DFT results

crystal; symmetry; theory; result
Br2ClSrTl; P21/m; DFT-r2SCAN; "ρ 4.622 g cm⁻³; mean nearest-neighbor separation 3.061 Å; length of lattice vector a 7.678 Å; unit-cell edge length b 4.755 Å; c 9.593 Å; conventional unit-cell parameter β 91.62 degrees"
Cs2H6KRh; Fm-3m; DFT-r2SCAN; "ρ 3.968 g cm⁻³; mean nearest-neighbor separation 2.084 Å; length of lattice vector a 8.849 Å; mean distance d_avg of the 6 nearest atoms from the Rh site 1.679 Å"
AgAs2Se2Tl3; P-4m2; DFT-r2SCAN; "ρ 7.106 g cm⁻³; mean nearest-neighbor separation 2.679 Å; length of lattice vector a 4.412 Å; c 12.35 Å; mean distance d_avg of the 4 nearest atoms from the Tl site 2.711 Å"
CHf2N2Ti; I4mm; DFT-r2SCAN; "ρ 10.91 g cm⁻³; mean nearest-neighbor separation 2.182 Å; length of lattice vector a 3.175 Å; c 13.43 Å; mean distance d_avg of the 6 nearest atoms from the Hf site 2.252 Å"
AcRb2S3TeY; Pm; DFT-r2SCAN; "ρ 4.494 g cm⁻³; mean nearest-neighbor separation 3.001 Å; length of lattice vector a 7.574 Å; unit-cell edge length b 4.380 Å; c 8.361 Å; conventional unit-cell parameter β 108.8 degrees"
RbSnSb; R3m; DFT-r2SCAN; "ρ 4.585 g cm⁻³; mean nearest-neighbor separation 3.197 Å; length of lattice vector a 4.429 Å; c 20.84 Å; mean distance d_avg of the 3 nearest atoms from the Sb site 2.925 Å"
Au2MgSi2Ti; P-6m2; DFT-r2SCAN; "ρ 8.636 g cm⁻³; mean nearest-neighbor separation 2.563 Å; length of lattice vector a 4.111 Å; c 6.860 Å; mean distance d_avg of the 14 nearest atoms from the Ti site 2.957 Å"
PtSe4Sn; C2/m; r2SCAN+D3(BJ); "ρ 7.223 g cm⁻³; mean nearest-neighbor separation 2.551 Å; average nearest-neighbor distance around Sn (CN = 6) 2.691 Å"
TiIn3N4; Pm; DFT-r2SCAN; "ρ 6.205 g cm⁻³; mean nearest-neighbor separation 2.048 Å; length of lattice vector a 5.646 Å; unit-cell edge length b 3.474 Å; c 6.117 Å; conventional unit-cell parameter β 90.28 degrees"
TaNb2Pd6Al3; Cmmm; DFT-r2SCAN; "ρ 9.966 g cm⁻³; mean nearest-neighbor separation 2.657 Å; length of lattice vector a 4.083 Å; unit-cell edge length b 12.26 Å; c 7.231 Å; average nearest-neighbor distance around Nb (CN = 12) 2.879 Å"
GePbTe3; P-31m; r2SCAN+rVV10; "ρ 6.738 g cm⁻³; mean nearest-neighbor separation 2.678 Å; length of lattice vector a 7.290 Å; c 7.096 Å; average nearest-neighbor distance around Pb (CN = 6) 3.182 Å"
AuP3Si2; Imm2; DFT-r2SCAN; "ρ 5.016 g cm⁻³; mean nearest-neighbor separation 2.260 Å; length of lattice vector a 3.738 Å; unit-cell edge length b 11.24 Å; c 5.455 Å; mean distance d_avg of the 4 nearest atoms from the Au site 2.419 Å"